First-principles data

Q: What does DFT-r2SCAN give for Zr3Rh2PdAlIn2 [Amm2, no. 38] ((001)-plane biaxial strain: +2%)?
A: The electronic DOS in a window of about ±0.2 eV centered on the Fermi energy is 0.509 states/eV per atom, the strain-induced change in total energy is 8.953 meV/atom and the mean in-plane normal stress in the tension-positive convention is 3.753 GPa.